Calculated properties

We ran PET-MAD-S 1.6 (machine-learned potential) on monoclinic intermetallic Pd8Sn3Pb (space group #6) and found that its transverse speed of sound in a polycrystal is 1.470 km/s and its elastic Debye temperature is 192.1 K.

When silver on the rhodium site (Ag_Rh) in cubic intermetallic TiVRhGa (space group #216) (substitution level 1/8) is calculated with SevenNet-0 (machine-learned potential), the substitution energy is 2.07 eV.

When germanium on the gallium site (GeGa) (next to 1 As and 3 Sb) in trigonal Ga3InAs3Sb (space group #156) (substitution level 1/12) is calculated with HSE06, the computed widest gap near the Fermi level is 0.243 eV and the computed gap between filled and empty levels is 0.000 eV.

When trigonal BiB2O4F (space group #145) is calculated with r2SCAN+D3(BJ), the energy of formation is -2.40 eV/atom.

When FrScSe2 (space group P63/mmc) is calculated with PET-MAD-S 1.6 (machine-learned potential), the shear modulus (Hill average) is 22.59 GPa, the Young's modulus (Hill average) is 56.94 GPa, the elastic constant C11 is 71.49 GPa, the elastic constant C12 is 22.89 GPa, the elastic constant C13 is 20.50 GPa and the elastic constant C33 is 86.40 GPa.

When yttrium on the americium site (YAm) in a sheet of AmOBr (dopant: Y, 25%) is calculated with PBEsol+U, the net spin moment of the cell is 18 μB and the largest spin moment on one atom is 5.317 μB.

We ran HSE06 on the (001) surface of Cs2PaF7 (space group C2/c) (7.0 Å film) and found that its computed band gap is 6.71 eV.

We ran LDA on a neutral vacancy on the tantalum sublattice (VTa) in hexagonal TaTi6SiC4 (space group #187) (supercell size: 48 atoms) and found that its density of states within about 0.4 eV of the Fermi level is 0.427 states/eV per atom.

We ran r²SCAN on a neutral Al interstitial in Ga3Al3P4As2 (space group Pm) (24-atom cell, from the pure elements) (remark: doubtful) and found that its defect formation energy is 3.42 eV.

When monoclinic BaCaZn4O6 (barium calcium zinc oxide) (space group #12) is calculated with TM (remark: doubtful: it includes the strain energy of another functional's geometry), the energy of formation is -1.87 eV/atom.

We ran HSE06 on oxygen on the nitrogen site (ON) in a sheet of ZrNCl (substitution level 1/8) (remark: doubtful) and found that its net spin moment of the cell is 0.000 μB and its largest spin moment on one atom is 0.000 μB.

We ran r2SCAN+D3(BJ) on tetragonal intermetallic Ti5RhPd4 (space group #123) and found that its volume is 14.9 Å³/atom.

When the (11-20) surface of rhombohedral BaSrPtSi (barium strontium platinum silicide) (space group #160) (8.5 Å slab) is calculated with r²SCAN, the surface energy is 0.62 J/m2.

When sulfur on the phosphorus site (SP) (next to 4 Nb, 4 P and 1 Ta) in tetragonal NbTaSi2P2 (space group #99) (substitution level 1/16) is calculated with GGA-PBEsol, the substitution energy is -0.06 eV.

We ran PET-OMat-S (machine-learned potential) on Zn substituting for B (next to 3 N) in B5N4As (space group Imm2) (1 in 25) and found that its substitution energy is 2.90 eV.

When Cu3Ag4AuAl (space group Cm) is calculated with GGA-PBEsol, the density of states within about 0.4 eV of the Fermi level is 0.301 states/eV per atom and the energy of mixing from Ag4Au4Al and Cu4Ag4Al in the Cm structure is -5.444 meV/atom.

When tetragonal intermetallic SrAg2Al2(100) (space group #139) (6.5 Å slab) is calculated with LDA, the computed band gap is 0.00 eV.

We ran GGA-PBEsol on rhombohedral intermetallic Sc4RhInGa2(11-20) (space group #166) (4.7 Å slab) and found that its surface energy is 1.19 J/m2.

When orthorhombic BiSr4SbO (space group #63) is calculated with GGA-PBEsol, the computed band gap is 0.81 eV.

We ran HSE06 on tetragonal intermetallic ScTiPd6 (space group #123) (remark: doubtful) and found that its density of states within about 0.4 eV of the Fermi level is 0.288 states/eV per atom.

We ran GGA-PBEsol on antimony on the germanium site (SbGe) in orthorhombic Si4C3Ge (space group #38) (substitution level 1/4) and found that its substitution energy is 1.85 eV.

When the (100) surface of UIr2Ge2 (space group P4/nmm) (4.1 Å film) is calculated with GGA-PBEsol (remark: not the ground state; doubtful: the result may have an error that comes from the set-up or the analysis), the largest spin moment on one atom is 1.313 μB.

We ran PET-OMAD-S (machine-learned potential) on monoclinic intermetallic Pd5AuIn6 (space group #10) (remark: doubtful) and found that its energy of formation is -0.45 eV/atom.

When bismuth on the tin site (BiSn) in monoclinic SnGeSi2O8 (space group #3) (substitution level 1/4) is calculated with r²SCAN, the net spin moment of the cell is 1 μB and the largest spin moment on one atom is 0.181 μB.

When cubic intermetallic BaSr3Pd (space group #221) is calculated with HSE06, the density of states within about 0.4 eV of the Fermi level is 0.721 states/eV per atom.

We ran r2SCAN+rVV10 on hexagonal Mg2Mo3O8 (magnesium molybdenum oxide) (space group #186) (remark: doubtful: a label or description may not fit the structure that was computed) and found that its computed widest gap near the Fermi level is 1.050 eV and its computed gap between filled and empty levels is 1.050 eV.

We ran GGA-PBEsol on tetragonal Sc4TiN4 (scandium titanium nitride) (space group #87) and found that its bulk modulus is 179 GPa.

When the (100) surface of Zr5In (space group Cmmm) (8.8 Å film) is calculated with HSE12s (remark: doubtful: it includes the strain energy of another functional's geometry), the surface energy is 1.63 J/m2.

When trigonal intermetallic NiCu5(11-20) (space group #164) (3.8 Å slab) is calculated with HSE06 (remark: doubtful: it includes the strain energy of another functional's geometry), the surface energy is 1.51 J/m2.

We ran r²SCAN on tetragonal intermetallic TaNb2Al (space group #123) and found that its volume is 17.4 Å³/atom.

When zinc-blende InSb (space group F-43m) is calculated with B1WC, the computed band gap is 0.28 eV. Measurements on it find a band gap of 0.17 eV (zincblende, 300 K).

We ran HSEsol on neutral germanium on the gallium site (GeGa) (site 1 of 3) in tetragonal Sr2ZnGa4Ge3 (strontium zinc gallium germanide) (space group #115) (supercell size: 40 atoms) and found that its density of states within about 0.4 eV of the Fermi level is 0.234 states/eV per atom.